First-principles data

We ran r²SCAN on Mg3PdIn3 (P63/mmc) and found that its mean Bader charge (Mg) is 1.45 e, its mean Bader charge (Pd) is -2.99 e and its mean Bader charge (In) is -0.46 e.
When La2Au3Al4Si2 (Cmmm) is calculated with r²SCAN, the mean Bader charge (La) is 1.54 e, the mean Bader charge (Au) is -2.97 e, the mean Bader charge (Al) is 1.75 e and the mean Bader charge (Si) is -0.58 e.
We ran r²SCAN on LiBa2Si3 (Fddd) and found that its mean Bader charge (Li) is 0.84 e, its mean Bader charge (Ba) is 1.20 e and its mean Bader charge (Si) is -1.08 e.
When La4Si3 (I-43d) is calculated with r²SCAN, the mean Bader charge (La) is 1.40 e and the mean Bader charge (Si) is -1.86 e.